DFT results

| formula | space group | method | result |
|---|---|---|---|
| Sc8Ru4Rh3 | Pm-3m | PBE | D_calc 6.74 g/cm3; signed distance to the hull of all other phases (positive above) 16 meV/atom; atomisation energy per atom 5.84 eV atom⁻¹; density of states at the Fermi level 0.49 per eV per atom |
| UVN₂ | Pnma, #62 | PBE | heat of formation -1.29 eV atom⁻¹ |
| SrLaV₂O₆ | I4̄, #82 | r²SCAN+U+rVV10 | D_calc 6.06 g/cm3; signed distance to the hull of all other phases (positive above) -5 meV/atom |
| NpF₅ | I4/m, #87 | r2SCAN | site magnetic moment (max.) 1.74 Bohr magnetons; saturation magnetization 0.00 T |